Simulation summary

With r2SCAN, we obtain for Co substituting for Ni at the Σ5 (210)[001] symmetric tilt grain boundary in fluorite NiSi$_{2}$ (replacing Ni at the most compressed boundary site, coverage of one solute atom per 1.30 nm²) (remark: not checked against measurements) a solute binding energy relative to a substitutional site in bulk NiSi$_{2}$, negative if bound of 0.33 eV.